Calculated properties

DFT (PBE) run on Fe2HfSi2 (Pbcm), -4.5% biaxial strain in the (100) plane finished: cell volume per atom = 12.3 Å^3/atom
DFT (PBE) run on CdAl2GeO6 (R3) finished: average electron effective mass = 0.28 mₑ
DFT (PBEsol) run on BaPbH6 (#166) finished: lowest zone-center optical phonon frequency (negative if imaginary) = -193.9 1/cm
hybrid DFT (HSE06) run on HfZrTi2O8 (Cmm2), +1% uniaxial strain along [100], other dimensions held finished: calculated bandgap energy = 3.88 eV
DFT-LDA run on Pt4B3 (#15) finished: D(E) averaged from about 0.4 eV below to about 0.4 eV above E_F = 0.231 states/eV per atom
DFT (PBEsol) run on GeSi5N8 (Pm), +1.5% biaxial strain in the (001) plane finished: average electron effective mass = 0.48 mₑ
DFT (PBE) run on GeNi3Si4 (#146) finished: density ρ = 5.732 g/cm^3, mean nearest-neighbour (NN) spacing = 2.418 Å, a-axis length = 6.153 Å, lattice parameter c = 9.569 Å, average Ge-site bond length (13 nearest neighbors) = 2.789 Å
PET-OMAD-S (machine-learned potential) run on Al2BP3 (#21) finished: E_f = -0.36 eV atom⁻¹
DFT (PBE) run on Ti8NiCu3 (#123) finished: E_f = -0.16 eV atom⁻¹
GLLB-SC run on BiSbTe3 (#156), P = 1 GPa finished: calculated bandgap energy = 0.45 eV
vdW-DF-cx run on K4ZnHgCl8 (#6) finished: average electron effective mass = 0.82 mₑ
DFT (r2SCAN) run on HfZrMo4N6 (#149), -1% isotropic strain within the (0001) plane finished: cell volume per atom = 10.5 Å^3/atom
PET-MAD-S 1.6 (machine-learned potential) run on Ba2AuGaF8 (#99) (remark: doubtful: it includes the strain energy of another functional's geometry) finished: E_f = -2.89 eV atom⁻¹
DFT (PBEsol) run on R-Nb2O5 (#12), +2% strain applied along the [100] axis finished: reciprocal of the direction-averaged inverse hole effective mass = 1.953 mₑ, strain energy = 3.206 meV per atom, uniaxial stress σ (positive in tension) = 3.803 GPa
PBE+D3(BJ) run on ordered InP0.5As0.5 (#31) (remark: without LO-TO splitting) finished: maximum zone-center phonon frequency (no LO-TO splitting) = 316 1/cm
RPBE run on RbCl (#221), +3.6% strain applied along the [110] axis finished: strain energy = 1.246 meV per atom, uniaxial stress σ (positive in tension) = 0.312 GPa